Simulation summary

Calculations on a defect pair of a lutetium substitutional on hafnium and a tin substitutional on hafnium (Lu_Hf–Sn_Hf) in m-HfO2 (most stable geometry for each charge state) with HSE06 (remark: the supercell may bias an open shell's anisotropy; not checked against measurements) yield a slope of the formation energy with tensile biaxial strain in the (001) plane (charge 0) of -62 meV/% and a slope of the formation energy with tensile strain under uniaxial stress along [100] (charge 0) of -16 meV/%.

With HSE06, we obtain for a calcium substitutional on tin (Ca_Sn) in rutile SnO2 (most stable geometry for each charge state) (remark: the supercell may bias an open shell's anisotropy; not checked against measurements) a slope of the formation energy with tensile biaxial strain in the (001) plane (charge 0) of -204 meV/% and a slope of the formation energy with tensile strain under uniaxial stress along [100] (charge 0) of -43 meV/%.

With HSE06, we obtain for Mg on Al's site next to Si on Al's site in θ-Al2O3 (C2/m) (in its lowest form at each charge) (remark: the supercell may bias an open shell's anisotropy; not checked against measurements) a slope of the formation energy with tensile biaxial strain in the (001) plane (charge +1, Fermi level at the valence band top) of -103 meV/% and a slope of the formation energy with tensile strain under uniaxial stress along [100] (charge +1, Fermi level at the valence band top) of -34 meV/%.

With r²SCAN, we obtain for a defect pair of a carbon substitutional on nitrogen and a phosphorus substitutional on silicon (C_N–P_Si) in sinoite (Si2N2O) (most stable geometry for each charge state) (remark: the supercell may bias an open shell's anisotropy; not checked against measurements) a slope of the formation energy with tensile biaxial strain in the (001) plane (charge +1, Fermi level at the valence band top) of 67 meV/% and a slope of the formation energy with tensile strain under uniaxial stress along [100] (charge +1, Fermi level at the valence band top) of 52 meV/%.

Calculations on Mg on Hf's site next to a vacancy of O in HfZrO4 (Pc) (an ordered alloy, in its lowest form at each charge) with r²SCAN (remark: the supercell may bias an open shell's anisotropy; not checked against measurements) yield a slope of the formation energy with tensile biaxial strain in the (001) plane (charge -1, Fermi level at the valence band top) of 31 meV/% and a slope of the formation energy with tensile strain under uniaxial stress along [100] (charge -1, Fermi level at the valence band top) of 43 meV/%.

With DD-r2SCAN, we obtain for a defect pair of a magnesium substitutional on zirconium and a nitrogen substitutional on oxygen (Mg_Zr–N_O) in monoclinic ZrO2 (P21/c, monoclinic) (most stable geometry for each charge state) (remark: the supercell may bias an open shell's anisotropy; not checked against measurements) a slope of the formation energy with tensile biaxial strain in the (001) plane (charge +2, Fermi level at the valence band top) of -81 meV/% and a slope of the formation energy with tensile strain under uniaxial stress along [100] (charge +2, Fermi level at the valence band top) of -11 meV/%.

Calculations on a defect pair of an iron substitutional on gallium and a zinc substitutional on gallium (Fe_Ga–Zn_Ga) in beta-Ga2O3 (most stable geometry for each charge state) with DD-r2SCAN (remark: the spin is unsure; the supercell may bias an open shell's anisotropy; not checked against measurements) yield a slope of the formation energy with tensile biaxial strain in the (001) plane (charge +1, Fermi level at the valence band top) of 42 meV/% and a slope of the formation energy with tensile strain under uniaxial stress along [100] (charge +1, Fermi level at the valence band top) of 23 meV/%.

With HSE06, we obtain for a defect pair of an aluminum substitutional on silicon and a nitrogen substitutional on oxygen (Al_Si–N_O) in HfSiO4 (I41/amd, tetragonal) (most stable geometry for each charge state) (remark: the supercell may bias an open shell's anisotropy; not checked against measurements) a slope of the formation energy with tensile biaxial strain in the (001) plane (charge +3, Fermi level at the valence band top) of -192 meV/%, a slope of the formation energy with tensile strain under uniaxial stress along [100] (charge +3, Fermi level at the valence band top, minimum over orientations) of -119 meV/% and a slope of the formation energy with tensile strain under uniaxial stress along [100] (charge +3, Fermi level at the valence band top, maximum over orientations) of -64 meV/%.

With r²SCAN, we obtain for a defect pair of a hafnium substitutional on aluminum and interstitial hydrogen (Hf_Al–H_i) in rhombohedral LaAlO3 (most stable geometry for each charge state) (remark: rough, as the host's stress is far from linear; the supercell may bias an open shell's anisotropy; not checked against measurements) a slope of the formation energy with tensile biaxial strain in the (001) plane (charge +1, Fermi level at the valence band top) of -396 meV/%, a slope of the formation energy with tensile strain under uniaxial stress along [100] (charge +1, Fermi level at the valence band top, minimum over orientations) of -182 meV/% and a slope of the formation energy with tensile strain under uniaxial stress along [100] (charge +1, Fermi level at the valence band top, maximum over orientations) of -32 meV/%.

With DD-r2SCAN, we obtain for a defect pair of a hafnium substitutional on lanthanum and the lanthanum vacancy (Hf_La–V_La) in hexagonal La2O3 (P-3m1, trigonal) (most stable geometry for each charge state) (remark: the supercell may bias an open shell's anisotropy; not checked against measurements) a slope of the formation energy with tensile biaxial strain in the (001) plane (charge -3, Fermi level at the valence band top) of -139 meV/%, a slope of the formation energy with tensile strain under uniaxial stress along [100] (charge -3, Fermi level at the valence band top, minimum over orientations) of -49 meV/% and a slope of the formation energy with tensile strain under uniaxial stress along [100] (charge -3, Fermi level at the valence band top, maximum over orientations) of -10 meV/%.

Calculations on a defect pair of a gallium substitutional on silicon and a phosphorus substitutional on silicon (Ga_Si–P_Si) in alpha-quartz SiO2 (P3221, trigonal) (most stable geometry for each charge state) with HSE06 (remark: the supercell may bias an open shell's anisotropy; not checked against measurements) yield a slope of the formation energy with tensile biaxial strain in the (001) plane (charge +1, Fermi level at the valence band top) of -1 meV/%, a slope of the formation energy with tensile strain under uniaxial stress along [100] (charge +1, Fermi level at the valence band top, minimum over orientations) of -30 meV/% and a slope of the formation energy with tensile strain under uniaxial stress along [100] (charge +1, Fermi level at the valence band top, maximum over orientations) of 31 meV/%.

With DD-r2SCAN, we obtain for Pd on Ge's site in rutile GeO2 (P42/mnm) (in its lowest form at each charge) (remark: the supercell may bias an open shell's anisotropy; not checked against measurements) a slope of the formation energy with tensile biaxial strain in the (001) plane (charge -1, Fermi level at the valence band top) of -153 meV/% and a slope of the formation energy with tensile strain under uniaxial stress along [100] (charge -1, Fermi level at the valence band top) of -40 meV/%.

Calculations on a defect pair of a boron substitutional on silicon and a titanium substitutional on silicon (B_Si–Ti_Si) in beta-Si3N4 (most stable geometry for each charge state) with r²SCAN (remark: the supercell may bias an open shell's anisotropy; not checked against measurements) yield a slope of the formation energy with tensile biaxial strain in the (001) plane (charge 0) of -30 meV/%, a slope of the formation energy with tensile strain under uniaxial stress along [100] (charge 0, minimum over orientations) of -63 meV/% and a slope of the formation energy with tensile strain under uniaxial stress along [100] (charge 0, maximum over orientations) of 22 meV/%.

Calculations on a defect pair of a sodium substitutional on magnesium and a titanium substitutional on magnesium (Na_Mg–Ti_Mg) in periclase (MgO) (most stable geometry for each charge state) with DD-r2SCAN (remark: the supercell may bias an open shell's anisotropy; not checked against measurements) yield a slope of the formation energy with tensile biaxial strain in the (001) plane (charge 0, minimum over orientations) of -116 meV/%, a slope of the formation energy with tensile biaxial strain in the (001) plane (charge 0, maximum over orientations) of -78 meV/%, a slope of the formation energy with tensile strain under uniaxial stress along [110] (charge 0, minimum over orientations) of -54 meV/% and a slope of the formation energy with tensile strain under uniaxial stress along [110] (charge 0, maximum over orientations) of -36 meV/%.

Calculations on a defect pair of a nitrogen substitutional on oxygen and a nitrogen substitutional on oxygen (N_O–N_O) in C-type Sc2O3 (most stable geometry for each charge state) with DD-r2SCAN (remark: the supercell may bias an open shell's anisotropy; not checked against measurements) yield a slope of the formation energy with tensile biaxial strain in the (001) plane (charge +1, Fermi level at the valence band top, minimum over orientations) of -124 meV/%, a slope of the formation energy with tensile biaxial strain in the (001) plane (charge +1, Fermi level at the valence band top, maximum over orientations) of 118 meV/%, a slope of the formation energy with tensile strain under uniaxial stress along [110] (charge +1, Fermi level at the valence band top, minimum over orientations) of -48 meV/% and a slope of the formation energy with tensile strain under uniaxial stress along [110] (charge +1, Fermi level at the valence band top, maximum over orientations) of 88 meV/%.

With r²SCAN, we obtain for a lithium substitutional on zirconium (Li_Zr) in rock-salt ZrN (remark: not checked against measurements) a slope of the formation energy with tensile biaxial strain in the (001) plane of 87 meV/% and a slope of the formation energy with tensile strain under uniaxial stress along [100] of 36 meV/%.